First-principles data

formula & system & functional & remark & result \\
\hline
gas-phase reaction Sn(NH$_2$)Cl$_3$ + NH$_3$ → Sn(NH$_2$)$_2$Cl$_2$ + HCl & - & transition-state theory with Eckart tunneling on r2SCAN-D4//ωB97X-D3(BJ) & the same calculation in ωB97M-V missed its lab check on rates & log10 of the high-pressure-limit rate constant (cm³ molecule⁻¹ s⁻¹) at 100 °C -19.4; log10 of the high-pressure-limit rate constant (cm³ molecule⁻¹ s⁻¹) at 200 °C -17.7; log10 of the high-pressure-limit rate constant (cm³ molecule⁻¹ s⁻¹) at 300 °C -16.8; log10 of the high-pressure-limit rate constant (cm³ molecule⁻¹ s⁻¹) at 400 °C -16.3 \\
cubic ZnO (100) slab model (rock salt, Fm-3m, 8 cation layers, no substrate) & 2×2 cell, with 2 HF taken up on each face per 36 Å² cell & r2SCAN+rVV10 & not checked against measurements & avg. bond length (cation layer no. 1 from the surface, top/bottom avg.) 1.961 Å; avg. bond length (cation layer no. 2 from the surface, top/bottom avg.) 2.141 Å; avg. bond length (cation layer no. 3 from the surface, top/bottom avg.) 2.128 Å; avg. bond length (cation layer no. 4 from the surface, top/bottom avg.) 2.130 Å \\